Computed values

1. COH(ads) → OH(ads) + C(ads) on mixed-terminated (Co/Si) CoSi$_{2}$(110): harmonic transition-state theory on rev-vdW-DF2 (remark: this method missed its lab check on barriers; the surface itself rearranges) log10(k$_{f}$/s⁻¹) at 200 °C 1.1, log10(k$_{f}$/s⁻¹) at 300 °C 3.1, log10(k$_{f}$/s⁻¹) at 400 °C 4.5, log10 of the reverse rate constant in s⁻¹ at 300 °C, per site at unit coverages -4.0
2. Al8Mo3 (space group C2/m), Al vacancy, the 4i Al site whose nearest neighbor is Al at 2.65 Å, cell with β = 101°: PBEsol + dilute-defect thermodynamics (remark: not checked against measurements) effective defect formation energy in the stoichiometric compound at low temperature 2.07 eV
3. methylated amorphous SiO2 (a model of SiOCH), with 2.8 Si-CH3 and 1.4 OH per nm², ethanol adsorbed, 1.45 nm² cell, gas at 10 Pa: transition-state theory on r²SCAN+rVV10 (remark: not checked against measurements; one patch of a glass that a learned potential made; the slab may have a lower form) log10 θ$_{eq}$ of the intact molecule at 250 °C, neglecting reactions -5.6
4. an extra Li atom in amorphous SiO2 of ordinary density, built by bond switching, Fermi level at mid-gap: r2SCAN (remark: not checked against measurements; the glass is a bond-switching model) q of the most stable charge state 1 e
5. gas-phase formation of MoOCl$_{2}$I and SiH$_{2}$ClI from MoOCl$_{3}$ and SiH$_{2}$I$_{2}$ via ligand exchange: PW6B95-D3(BJ)//ωB97X-D3(BJ) (remark: not checked against measurements) enthalpy change from reactants to products at 298 K -25.4 kJ mol⁻¹
6. amorphous Si$_{3}$N$_{4}$ with 4.3 NH$_{2}$ and 4.3 NH per 100 Å² of surface, reaction N-H* + Mo(NtBu)2(NMe2)2 → N-Mo(NtBu)2(NMe2)* + HNMe2 (Mo(NtBu)2(NMe2)2 = bis(tert-butylimido)bis(dimethylamido)molybdenum) at a full inhibitor layer of acetic acid (bound by AcOH + NH2* → C2H3O2* + NH3; 4.3 per nm²), less one molecule per cell,, surface cell area 1.16 nm²: ωB97M-V//r²SCAN+rVV10 (remark: not checked against measurements; its edge-sharing tetrahedra may be unusually reactive; one patch of a glass that a learned potential made; the separated products may be too high; the slab has a lower form) energy of the separated products relative to the separated reactants -0.59 eV
7. Br substituting for one Ni atom at a depth of 4.0 Å in Ni/Si-terminated NiSi(111), axis convention b < a < c: rev-vdW-DF2 (remark: this method missed its lab check on pure metals; metastable, as a structure with a displaced host atom lies over 1 eV lower) substitutional defect formation energy E$_{f}$ (Br source: gaseous HBr − ½ H$_{2}$, Ni sink: ferromagnetic solid Ni) 5.16 eV
8. reactant-side complex (gas-phase protolysis, SiH$_{2}$Cl$_{2}$ + HN(CH$_{3}$)$_{2}$ → SiH$_{2}$ClN(CH$_{3}$)$_{2}$ + HCl), spin-zero state: PW6B95-D3(BJ)//ωB97X-D3(BJ) (remark: not checked against measurements) enthalpy change from the free reactants at 298 K -34.8 kJ mol⁻¹